Task: estimate the DD-PBE0 result for interstitial oxygen in amorphous indium gallium zinc oxide (In:Ga:Zn = 1:4:1) (site hosting a peroxo group at defect charge 0, one O having Ga and In neighbors at 1.94 and 2.22 Å respectively, its partner two Ga at 1.93 and 2.27 Å) (remark: a learned potential made the glass; not checked against measurements, and a related check on crystals missed; a single hole may be bound too weakly; one site in one model; a lower form of another sort isn't counted).
Answer: correlation energy U including structural relaxation -0.52 eV